Calculations on rhombohedral ordered InTe₀.₅Se₀.₅ (R3m) with r²SCAN+D3(BJ) yield a me* of 0.10 m_e. With GGA-PBE, we obtain for orthorhombic KMgZn₃AsO₃ (Amm2) a me* of 0.08 m_e. With PBE+D3(BJ), we obtain for tetragonal ordered AuBr₀.₅Cl₀.₅ (I4̄m2) a me* of 0.20 m_e. With mBJ, we obtain for YLuSiGeO7 (P1) a me* of 0.58 m_e. With PBE+D4, we obtain for Ag3AuAs4O12 (C2) a me* of 0.59 m_e. With r2SCAN meta-GGA, we obtain for trigonal SnGe₂Si₉ (P31m) a me* of 0.28 m_e. Calculations on a sheet of PbI2 (Cmce) (3 layers) with rSCAN yield a me* of 0.26 m_e. With GGA-PBEsol, we obtain for K2NaAlAsP (Ima2) a me* of 0.17 m_e. Calculations on a two-dimensional (2D) nanosheet of hexagonal BiTeI (P6₃mc) (2 ML) with PBE+D3(BJ) yield a me* of 0.31 m_e. With GGA-PBEsol, we obtain for orthorhombic ordered Mg₀.₈Zn₀.₂O (Immm) a me* of 0.33 m_e. Calculations on monoclinic ScGaAl₂P₄ (Pm) with r2SCAN meta-GGA yield a me* of 0.38 m_e. Calculations on a two-dimensional (2D) nanosheet of orthorhombic Ta₂Se₅ (Pmmn) (layer number N = 1) with r²SCAN+rVV10 yield a me* of 0.38 m_e.